## orthorhombic RbHS (Cmcm), neutral S self-interstitial, 24-atom cell
DFT (r2SCAN) results
largest atomic shift in the host crystal: 1.632 angstrom

## Y5Ni2Te (Fmmm), Br substituting for Te, 1 in 4
DFT (r2SCAN) results
ΔE_sub: 0.9 eV

## rhombohedral LaYBi2 intermetallic (R-3m), (11-20) slab, 9.1 Å film
r2SCAN+SOC results
work function φ: 3.5 eV

## orthorhombic magnesium cadmium zinc telluride (MgCdZn3Te5) (Imm2), (100) slab, 8.8 Å film
WC results
EA: 3.4 eV

## tetragonal YRh2Sn intermetallic (I4/mmm)
AM05 results
D(E) averaged from about 0.4 eV below to about 0.4 eV above EF: 0.487 states/eV per atom

## triclinic Ba3Ti3PO8 (P1), far pair
DFT (r2SCAN) results
a: 5.612 angstrom
unit-cell edge length b: 6.517 angstrom
c: 14.84 angstrom
shortest P–P distance: 5.406 angstrom

## orthorhombic Sr2SiO4 (Fddd), (010) slab, 5.1 Å film
vdW-DF-cx results
valence band maximum below the vacuum level: 4.7 eV

## tetragonal Hf4NiSn intermetallic (P4/mcc)
DFT-PBEsol results
D(E) averaged from about 0.4 eV below to about 0.4 eV above EF: 1.049 states/eV per atom

## tetragonal Hf2SiAsTe2 (P-4m2), ultrathin sheet, 1 layer
MVS results
remark: doubtful
work function φ: 4.6 eV

## cubic lithium thallium iron fluoride (LiTl2FeF6) (Fm-3m), neutral F self-interstitial, 30-atom cell
DFT-PBEsol results
total spin moment ms of the cell: 14 μB
highest spin magnetic moment among all atomic sites: 3.978 μB

## tetragonal lanthanum lithium bismuth antimonide (La3Li3Bi2Sb2) (I-4)
DFT (r2SCAN) results
hole conductivity effective mass (directional harmonic mean): 0.410 m₀
ΔE_mix vs. I-43d La3Li3Bi4 and I-43d La3Li3Sb4: 1.925 meV/atom

## tetragonal manganese nickel antimonide (Mn2Ni9Sb) (P4/mmm), neutral Sb antisite on the Mn site, 48-atom cell
DFT-PBEsol results
D(E) averaged from about 0.4 eV below to about 0.4 eV above EF: 0.958 states/eV per atom
spin polarisation of the electronic states near the Fermi level: 9.53 %
total spin moment ms of the cell: 32.98 μB
highest spin magnetic moment among all atomic sites: 3.176 μB